Simulation summary

* monoclinic Ge1 Na1 O5 Ta1 (#15), neutral vacant tantalum site (VTa), cell size N_atoms = 32: PBEsol mean outward relaxation of the nearest neighbours around the defect -0.080 Å, largest displacement of a host atom 0.655 Å